1. As4Se3S3, sheet: DFT-PBE ΔE_mix vs. isostructural 2D As2S3 and 2D As2Se3 2.064 meV/atom